Nb3W5 in Im-3m, neutral C interstitial, 32-atom cell
functional: optB88-vdW
density of states within about 0.4 eV of the Fermi energy: 0.505 states/eV per atom

Sr$_{2}$Pd$_{4}$GeAs$_{3}$ in C222, orthorhombic
functional: HSE12
density of states within about 0.4 eV of the Fermi energy: 0.382 states/eV per atom

CdZn$_{4}$Se$_{3}$Te$_{2}$ in Imm2, orthorhombic
functional: Stillinger-Weber (force field)
remark: without LO-TO splitting
highest-frequency Γ mode without LO–TO splitting: 320 cm⁻¹

Nb3Pd in Cmmm
functional: r2SCAN meta-GGA
density of states within about 0.2 eV of the Fermi energy: 0.826 states/eV per atom
⟨v$_{F}$⟩: 4.744 10⁵ m/s

Pb$_{5}$SnSe$_{6}$ in Amm2, orthorhombic
functional: rev-vdW-DF2
remark: doubtful
hole eff. mass (directional harmonic avg.): 0.168 m_e

Pb$_{5}$SSe$_{2}$Te$_{2}$ in Immm, orthorhombic, (100) surface, 8.8 Å film
functional: HSE06 hybrid DFT
calculated minimum direct band gap: 1.103 eV

Sc$_{2}$Rh$_{4}$ZnSn in R-3m, rhombohedral
functional: GGA-PBEsol
elastic constant C$_{33}$: 302.2 GPa
elastic constant C$_{44}$: 73.98 GPa
ν$_{VRH}$: 0.299
longitudinal sound velocity v$_{l}$ (polycrystalline): 5.535 km s⁻¹
shear sound speed (polycrystalline): 2.963 km s⁻¹
θ$_{D}$ from the mean sound velocity: 397.1 K

Ca$_{3}$Mg$_{2}$Al in P4/mmm, tetragonal, (110) surface, 5.4 Å film
functional: HSE06 hybrid DFT
vacuum work function: 2.99 eV

BaIrRh$_{2}$In$_{4}$ in R-3m, rhombohedral, (10-10) surface, 6.5 Å film
functional: GGA-PBEsol
density of states within about 0.2 eV of the Fermi energy: 0.723 states/eV per atom

Ga4Al4Te3SeS4 in P3m1
functional: rev-vdW-DF2
energy of mixing ΔE$_{mix}$ (reference states: GaAlTeS and GaAlSeS, both in space group P3m1): 1.533 meV atom⁻¹

Hf2CN4 in P-3m1, (11-20) surface, 8.8 Å film
functional: HISS+SOC
calculated band-gap energy: 3.46 eV

Zn4SSe3 in P3m1, (11-20) surface, 3.9 Å film
functional: r2SCAN meta-GGA
valence band maximum below the vacuum level: 6.33 eV

Mg6SnO8 in Fm-3m, Ag substituting for Mg, 1 in 24
functional: r2SCAN+rVV10
total spin magnetic moment of the cell: 1 μB
maximum site-projected spin moment: 0.473 μB

Cu$_{3}$Al$_{4}$ in R-3m, rhombohedral
functional: r2SCAN meta-GGA
length of lattice vector a: 2.784 Å
cell parameter along the c axis: 42.98 Å
density: 5.157 g/cm^3
⟨d$_{NN}$⟩: 2.565 Å
shortest nearest-neighbor distance: 2.552 Å

TiCr$_{6}$P$_{4}$ in P-6m2, hexagonal
functional: PET-OMat-S (machine-learned potential)
enthalpy of formation: -0.58 eV/atom

SnPt$_{2}$O$_{6}$ in C2/m, monoclinic
functional: HISS+SOC
calculated band-gap energy: 4.29 eV